Computed values

* reaction vtms* → Si(CH3)3* + CH2CH* on Al-terminated θ-CuAl2(001), vtms: vinyltrimethylsilane, SiC5H12: r²SCAN+rVV10//rev-vdW-DF2 (remark: the same calculation in rev-vdW-DF2 missed its lab check) E_a from the adsorbed reactant 1.30 eV, TS energy vs. gas-phase reactant -0.40 eV
* elementary step *SiH → *H + *Si on Mo(111): optB88-vdW//rev-vdW-DF2 (remark: the same calculation in rev-vdW-DF2 missed its lab check) E_a from the adsorbed reactant 0.16 eV
* CH3N(C)CCHN(CH2)CH2* → CH2N(CH2)CHC* + CH3NC* step on the Ni-terminated (100) facet of δ-Ni2Si, indexed with b < a < c: r²SCAN+rVV10//rev-vdW-DF2 (remark: the same calculation in rev-vdW-DF2 missed its lab check) E_a from the adsorbed reactant 1.05 eV
* CH3CNHCH* → CH3CNHC* + H* on Rh(111): optB88-vdW//rev-vdW-DF2 (remark: the same calculation in rev-vdW-DF2 missed its lab check) E_a from the adsorbed reactant 0.82 eV
* reaction Ru(cymene)(chd)* → Ru(chd)* + cymene* on Ru(0001) precovered with 0.6 cymene per nm², 1.59 nm² cell, chd: 1,3-cyclohexadiene, cymene: p-cymene: rev-vdW-DF2 (remark: this method missed its lab check on clean surfaces' barriers; the barrier may be too high, as the path starts above the reactants' lowest state) E_a from the adsorbed reactant 0.96 eV
* reaction SiH3SiH2* → SiH3* + SiH2* on Si/Ti-terminated C54-TiSi2(131) (axes a < b < c): optB88-vdW//rev-vdW-DF2 (remark: the same calculation in rev-vdW-DF2 missed its lab check; an adsorbate has partly split) E_a from the adsorbed reactant 0.07 eV
* SiH2OC(CF3)(CHC(CF3)(O))(a) → SiHOC(CF3)(CHC(CF3)(O))(a) + H(a) on copper(111): r²SCAN+rVV10//rev-vdW-DF2 (remark: the same calculation in rev-vdW-DF2 missed its lab check) E_a from the adsorbed reactant 0.15 eV
* breakdown of COOH already adsorbed on Al/Sc-terminated Al3Sc(111) into CO* and OH*: RPBE//rev-vdW-DF2 E_a from the adsorbed reactant 0.37 eV
* the reaction TiI3* → TiI2* + I* on Al-terminated γ-TiAl(110): RPBE//rev-vdW-DF2 (remark: may include the slab's own magnetism) E_a from the adsorbed reactant 0.13 eV
* SiHCl3* → SiCl3* + H* on Cl-precovered, Si-terminated CoSi2(111) (9.0 Cl/nm²), slab cell with a surface area of 1.12 nm²: optB88-vdW//rev-vdW-DF2 (remark: the same calculation in rev-vdW-DF2 missed its lab check on clean surfaces' barriers; the surface itself rearranges; the barrier may be too high, as the path starts above the reactants' lowest state; the layer rearranges into a higher form than its reference, and a lower one may exist; may include a further rebuilding of the surface) E_a from the adsorbed reactant 2.73 eV
* the reaction Mo(N(CH3)2)2(NH2)* → Mo(N(CH3)2)(NH2)* + N(CH3)2* on Mo/N-terminated β-Mo2N(001): optB88-vdW//rev-vdW-DF2 (remark: the same calculation in rev-vdW-DF2 missed its lab check) E_a from the adsorbed reactant 0.61 eV
* CHCCHC(ads) → 2 CHC(ads) on Ir(211): optB88-vdW//rev-vdW-DF2 (remark: the same calculation in rev-vdW-DF2 missed its lab check) E_a from the adsorbed reactant 1.40 eV
* dissociation of adsorbed TiI3 into adsorbed TiI2 and I on the N/Ti-terminated TiN(100) surface: optB88-vdW//rev-vdW-DF2 (remark: the same calculation in rev-vdW-DF2 missed its lab check; the saddle has no imaginary mode on a rigid slab) E_a from the adsorbed reactant 0.57 eV
* dissociation of adsorbed HCO into adsorbed CH and O on the Ni/Si-terminated NiSi(111) surface: rev-vdW-DF2 (remark: this method missed its lab check) E_a from the adsorbed reactant 0.55 eV
* breakdown of Al(CH2CHCH2)(C2H5)2 already adsorbed on Al/Rh-terminated RhAl(110) into Al(CH2CHCH2)(C2H5)* and C2H5*: rev-vdW-DF2 (remark: this method missed its lab check) E_a from the adsorbed reactant 0.18 eV, TS energy vs. gas-phase reactant -2.18 eV
* *CH3NH → *CH3N + *H on Al3Ta(110) (Al-terminated): r²SCAN+rVV10//rev-vdW-DF2 (remark: the same calculation in rev-vdW-DF2 missed its lab check) E_a from the adsorbed reactant 1.51 eV
* splitting of adsorbed OH into hydrogen and oxygen adatoms on the ruthenium/silicon-terminated (110) face of RuSi with the CsCl crystal structure: rev-vdW-DF2 (remark: this method missed its lab check) E_a from the adsorbed reactant 1.17 eV
* H transfer from adsorbed cyclo[C(CH2)CHCHCHCH] to the Si-terminated PtSi(011) surface (indexed with b < a < c) to form adsorbed cyclo[C(CH2)CCHCHCH]: RPBE//rev-vdW-DF2 (remark: only an estimate, as no saddle converged) E_a from the adsorbed reactant 1.34 eV, TS energy vs. gas-phase reactant -0.30 eV
* the reaction CH2CC* → CHCC* + H* on Si-terminated tetragonal MoSi2(112): optB88-vdW//rev-vdW-DF2 (remark: the same calculation in rev-vdW-DF2 missed its lab check) E_a from the adsorbed reactant 0.97 eV